DFT results

formula, symmetry, case, theory, remark, result
In2CoSc3, "P4/mmm, #123", "+2.4% biaxial strain in the (110) plane, other dimensions held", LDA, -, density of states within about 0.2 eV of the Fermi level 0.778 states/eV per atom; spin polarisation near the Fermi level -5.03 %; largest spin moment on one atom 0.356 μB
C49 TiSi2, "Cmcm, #63", -, r2SCAN+rVV10, -, density of states within about 0.2 eV of the Fermi level 0.244 states/eV per atom
In3P2, "R-3m, #166", -, r2SCAN+D3(BJ), -, density of states within about 0.2 eV of the Fermi level 0.213 states/eV per atom
AgTi3, "Pm-3n, #223", -2% biaxial strain in the (001) plane, WC, -, density of states within about 0.2 eV of the Fermi level 1.228 states/eV per atom
Zn3Ni2IrZr3, "P-62m, #189", -, r²SCAN, -, density of states within about 0.2 eV of the Fermi level 0.657 states/eV per atom
Ga2W, "Cmcm, #63", -, LAK, -, density of states within about 0.2 eV of the Fermi level 0.222 states/eV per atom
Ti3Mn, Immm, at 1.5 GPa, r2SCAN+rVV10, -, density of states within about 0.2 eV of the Fermi level 0.715 states/eV per atom; mean Fermi velocity 3.101 10⁵ m/s
AlTi2N, "R3m, #160", -, rSCAN, -, density of states within about 0.2 eV of the Fermi level 0.443 states/eV per atom; mean Fermi velocity 3.761 10⁵ m/s
Sn2CuNi3, "P6/mmm, #191", -, r²SCAN, -, "density of states within about 0.2 eV of the Fermi level 0.482 states/eV per atom; Drude plasma energy (mean over directions) 4.626 eV; Drude plasma energy (in the basal plane) 3.189 eV; Drude plasma energy (along c) 6.622 eV; resistivity times mean free path, ρλ (mean over directions) 15.67 10⁻¹⁶ Ω m²; resistivity times mean free path, ρλ (in the basal plane) 27.15 10⁻¹⁶ Ω m²"
W3Ti, Fm-3m, on the lattice of W3Mo, HISS, doubtful, density of states within about 0.2 eV of the Fermi level 0.659 states/eV per atom
AgLaMgCa, "F-43m, #216", -, r2SCAN+rVV10, -, density of states within about 0.2 eV of the Fermi level 0.760 states/eV per atom; mean Fermi velocity 3.736 10⁵ m/s
Mo2BSi, P63/mmc, -, r²SCAN, -, density of states within about 0.2 eV of the Fermi level 0.434 states/eV per atom